At the detailed balance with unit sticking on optB88-vdW//rev-vdW-DF2 level, TaCl$_{5}$ adsorbed on the N termination of epsilon-TaN(10-11) (remark: the same calculation in rev-vdW-DF2 missed its lab check on binding energies) shows a log10 of the thermal desorption rate constant k$_{des}$ in s⁻¹ at 200 °C of -26.9, a log10 of the thermal desorption rate constant k$_{des}$ in s⁻¹ at 300 °C of -19.2 and a log10 of the thermal desorption rate constant k$_{des}$ in s⁻¹ at 400 °C of -13.8.

According to LAK on r2SCAN geometries, an In atom (bonded to 6 O at 2.08 to 2.54 Å) in amorphous mixed oxide of indium, gallium and zinc in the atomic proportions 3:1:2 (defect-free, melt-quenched sample 7) (remark: such values missed their lab check, which had only other elements; a learned potential made the glass) has a C_Q(¹¹⁵In) of -147 MHz.

At the DFT (PBEsol) level, a rutile cell of 8 TiO$_{2}$ formula units in which tin replaces 1 of the titanium atoms (Cm phase, epitaxially strained in the (110) plane to match SnO$_{2}$, ideal rutile parent axes ordered a ≤ b) (remark: not checked against measurements; the cell is polar, so this may be a frozen ferroelectric's response; undoped rutile TiO2 comes out much too soft; includes local shifts around the defects) shows an ionic contribution to the polarization based on formal charges of 28.5 μC/cm².

According to scalar-relativistic ωB97M-V, an isolated neutral P–Ca atom pair (lowest-energy state found, with respect to the isolated atoms) (remark: not checked against measurements) has an interatomic potential energy U(r) at r = 1 Å of 81.30 eV, an interatomic potential energy U(r) at r = 1.1 Å of 51.84 eV, an interatomic potential energy U(r) at r = 1.2 Å of 33.47 eV, an interatomic potential energy U(r) at r = 1.3 Å of 22.05 eV, an interatomic potential energy U(r) at r = 1.4 Å of 14.86 eV and an interatomic potential energy U(r) at r = 1.5 Å of 10.16 eV.